First-principles data

compound & symmetry & system & functional & remark & result & experimental value \\
\hline
CaMgCdAs2 & No. 156 & - & r²SCAN & - & ΔH_f -0.95 eV per atom & - \\
Al2GeTe2 & P21/m & - & r2SCAN+rVV10 & - & atomic volume 30.6 Å³/atom & - \\
CoAl2O4 (cobalt aluminum oxide) & No. 227 & - & HSE & - & ΔH_f -2.74 eV per atom & formation enthalpy -1947 kJ/mol (298 K) \\
Cd9Te7Se2 & No. 216 & - & r2SCAN+rVV10 & - & ΔH_f -0.51 eV per atom & - \\
PdAlTe2 & No. 164 & - & r2SCAN+rVV10 & - & E_exfol 15.8 meV/Å² & - \\
CdF2 & P42/mnm & - & r2SCAN+rVV10 & or more & minimum CB to CB+1 separation ΔE_min around the CBM 5.00 eV; splitting between the lowest and next conduction bands at the conduction band minimum 5.00 eV & - \\
GdTiTaO6 (gadolinium titanium tantalate) & No. 19 & - & r²SCAN & the magnetic order is undecided & maximum on-site magnetic moment 6.88 μB; net magnetization 0.00 T; FM stabilisation energy against the most favourable competing order -1 meV per magnetic atom & - \\
La2CoHfO6 & No. 14 & - & r2SCAN+U+rVV10 & - & elastic shear modulus 67 GPa; Young's modulus 178 GPa & - \\
TeO3 (tellurium(VI) oxide) & No. 167 & (11-20)-oriented surface & r²SCAN & - & surface energy per unit area 1.40 J/m² & - \\
Ti5NbN4 & Pmmm & - & r²SCAN & - & elastic shear modulus 114 GPa; Young's modulus 292 GPa & - \\
Li8Zn4GaGe2VS16 & No. 111 & - & r2SCAN+rVV10 & - & net spin moment 0.00 μB per atom & - \\
SrMg2Cl6 & No. 162 & - & r²SCAN & - & K_0 37 GPa & - \\